{"formula": "triclinic Nb6Pd3S16Br2", "sg": "P1", "case": "middle pair", "xc": "HISS", "density of states within about 0.4 eV of the Fermi level [states/eV per atom]": 0.158}
{"formula": "tetragonal CoIr4", "sg": "I4/m", "xc": "DFT (r2SCAN)", "lattice constant a [Å]": 6.002, "lattice constant c [Å]": 3.809, "density [g/cm³]": 20.03, "mean distance to the nearest neighbour [Å]": 2.662, "mean distance from Co to its 12 nearest neighbours [Å]": 2.682}
{"formula": "CaZn2Sn2", "sg": "Fmmm", "xc": "DFT-PBEsol", "remark": "doubtful: it relaxed to a cell whose proportions differ from the given one's by over 8%", "volume [Å³ per atom]": 23}
{"formula": "monoclinic Zr3GeSi", "sg": "C2/m", "case": "Sn on the Si site, 1 in 6", "xc": "hybrid DFT (HSE06)", "density of states within about 0.4 eV of the Fermi level [states/eV per atom]": 0.587}